DFT results

Task: estimate the SevenNet-l3i5 (machine-learned potential) result for hexagonal Hf6AlAs2 (space group P-62m).
Answer: cell volume per atom 20 A^3/atom

Task: estimate the r2SCAN+SOC result for hexagonal BaSrAg8Zn2 (space group P-6m2).
Answer: E_form -0.2 eV/atom

Task: estimate the DFT-LDA result for a Se substitutional on S (site 4 of 5) in trigonal ZrMo3S5Te3 (space group P3m1) (1 out of 20) (remark: doubtful: it includes the strain energy of another functional's geometry).
Answer: substitutional energy 0.7 eV

Q: What does HSE12s give for hexagonal YPdSn (space group P-62m)?
A: The C33 is 125.7 GPa, the C44 is 61.29 GPa and the polycrystalline Poisson's ratio ν (Hill average) is 0.299.

Q: What does GGA-PBEsol give for monoclinic Fe3Co2Ni3B4 (space group Cm)?
A: The volumetric mass density is 8.175 g cm⁻³, the mean nearest-neighbour (NN) spacing is 2.094 Å, the lattice constant a is 6.992 Å, the cell length b is 4.185 Å, the unit-cell edge length c is 7.006 Å and the β angle of the conventional unit cell is 90.19 degrees.

Q: What does r²SCAN give for a Ga substitutional on Si (next to 2 Hf, 2 Mo and 2 Pt) in monoclinic HfMoPt4Si6 (space group Pm) (1 out of 12)?
A: The lattice constant a is 5.538 Å, the cell length b is 3.565 Å, the unit-cell edge length c is 9.396 Å, the average of the 6 shortest interatomic distances from the doping site is 2.601 Å and the change in average atomic volume is 0.728 %.

Task: estimate the GAM result for a Fe substitutional on Co (next to 11 Co and 1 Si) in tetragonal Co8Si (space group I4/mmm) (1 out of 24) (remark: doubtful: it includes the strain energy of another functional's geometry).
Answer: substitutional energy 0.0 eV

Q: What does r2SCAN+rVV10 give for a neutral Au-on-Ni antisite in Ni2AuGa (space group P4/mmm) (32-atom cell)?
A: The mean density of states in a window of roughly ±0.4 eV centred on EF is 0.384 states/eV per atom.